DFT results

r2SCAN meta-GGA predicts that ZnSiF6 in P-31c has a shear modulus of 40.0 GPa, a Young's modulus of 95.3 GPa, a Poisson coefficient of 0.19, a volumetric mass density of 4.02 g/cm³, a bulk modulus B of 49.6 GPa and a universal anisotropy of 0.62.
r2SCAN meta-GGA predicts that LaAg2InF8 in P2/m has a shear modulus of 20.1 GPa, a Young's modulus of 55.0 GPa, a Poisson coefficient of 0.37, a volumetric mass density of 5.87 g/cm³, a bulk modulus B of 67.2 GPa and a universal anisotropy of 3.2.
r2SCAN meta-GGA gives Rh4IrPt7 in P-3m1 a shear modulus of 99.4 GPa, a Young's modulus of 267 GPa, a Poisson coefficient of 0.34, a volumetric mass density of 18.6 g/cm³, a bulk modulus B of 284 GPa and a universal anisotropy of 0.25.
r²SCAN+rVV10 gives Ni2RhTe6 in P-31m a shear modulus of 25.3 GPa, a Young's modulus of 65.6 GPa, a Poisson coefficient of 0.29, a volumetric mass density of 7.84 g/cm³, a bulk modulus B of 45.8 GPa and a universal anisotropy of 1.7.
r2SCAN meta-GGA gives Pd6Pt2Bi in C2/m a shear modulus of 39.2 GPa, a Young's modulus of 110 GPa, a Poisson coefficient of 0.40, a volumetric mass density of 14.3 g/cm³, a bulk modulus B of 178 GPa and a universal anisotropy of 1.5.
r²SCAN+U gives BiFePtO6 in P-31c a shear modulus of 78.4 GPa, a Young's modulus of 199 GPa, a Poisson coefficient of 0.27, a volumetric mass density of 8.75 g/cm³, a bulk modulus B of 138 GPa and a universal anisotropy of 0.67.
r2SCAN meta-GGA predicts that CrNi9Ga2 in P4/mmm has a shear modulus of 95.2 GPa, a Young's modulus of 247 GPa, a Poisson coefficient of 0.30, a volumetric mass density of 9.07 g/cm³, a bulk modulus B of 203 GPa and a universal anisotropy of 0.85.
r2SCAN meta-GGA gives Ba4Ga5 in P63/mmc a shear modulus of 23.3 GPa, a Young's modulus of 55.6 GPa, a Poisson coefficient of 0.19, a volumetric mass density of 5.43 g/cm³, a bulk modulus B of 30.2 GPa and a universal anisotropy of 0.04.